Calculated properties

Calculations on Mo(N(CH3)2)2 adsorbed on Si-terminated tetragonal MoSi2(112) precovered with 14.5 Si per nm² (surface cell area 1.65 nm²) with rev-vdW-DF2 (remark: the surface itself rearranges; the search may have missed a lower arrangement of the layer) yield a d_min(Mo–Si), adsorbate Mo to surface Si of 2.39 Å, a d_min(N–Si), adsorbate N to surface Si of 1.82 Å, a largest Mo-N bond length inside the adsorbate of 2.37 Å and a largest C-N bond length inside the adsorbate of 1.48 Å.